Computed values

compound; symmetry; theory; result
filled beta-Mn-type Pd₂Mo₃N; -; r2SCAN; "plasma energy 1.5 eV; root mean square Fermi speed 0.21 ×10⁶ m/s; coupling weighted logarithmic mean phonon energy 22 meV; coupling weighted root mean square phonon energy 28 meV; lambda times mean square phonon energy 200 meV²; phonon energy below which half of lambda lies 22 meV"
SnPtY; #189; r2SCAN; "plasma energy 2.9 eV; root mean square Fermi speed 0.49 ×10⁶ m/s; states of both spins at Fermi level 0.30 per eV per atom; electron phonon coupling lambda 0.20; transport electron phonon coupling 0.23; phonon energy below which half of the transport coupling lies 11 meV"
Sc₂BaSb₂O; #123; PBEsol+SOC; "plasma energy 2.2 eV; root mean square Fermi speed 0.45 ×10⁶ m/s; coupling weighted logarithmic mean phonon energy 19 meV; coupling weighted root mean square phonon energy 27 meV; lambda times mean square phonon energy 140 meV²; phonon energy below which half of lambda lies 20 meV"
B2 MgDy; -; r2SCAN; "plasma energy 4.1 eV; root mean square Fermi speed 0.37 ×10⁶ m/s; states of both spins at Fermi level 1.30 per eV per atom; electron phonon coupling lambda 0.52; transport electron phonon coupling 0.61; phonon energy below which half of the transport coupling lies 8.6 meV"
FeB-type titanium monosilicide; -; r2SCAN; "plasma energy 2.5 eV; root mean square Fermi speed 0.38 ×10⁶ m/s; states of both spins at Fermi level 0.23 per eV per atom; electron phonon coupling lambda 0.12; transport electron phonon coupling 0.12; phonon energy below which half of the transport coupling lies 29 meV"
skutterudite NiSb₃; -; PBEsol+SOC; "plasma energy 3.6 eV; root mean square Fermi speed 0.44 ×10⁶ m/s; states of both spins at Fermi level 0.62 per eV per atom; electron phonon coupling lambda 0.44; transport electron phonon coupling 0.44; phonon energy below which half of the transport coupling lies 12 meV"
SnRhSm; #189; r2SCAN; "plasma energy 3.3 eV; root mean square Fermi speed 0.31 ×10⁶ m/s; coupling weighted logarithmic mean phonon energy 10 meV; coupling weighted root mean square phonon energy 13 meV; lambda times mean square phonon energy 140 meV²; phonon energy below which half of lambda lies 12 meV"
Ru₃ScC; #221; r2SCAN; "plasma energy 4.4 eV; root mean square Fermi speed 0.48 ×10⁶ m/s; coupling weighted logarithmic mean phonon energy 21 meV; coupling weighted root mean square phonon energy 27 meV; lambda times mean square phonon energy 160 meV²; phonon energy below which half of lambda lies 19 meV"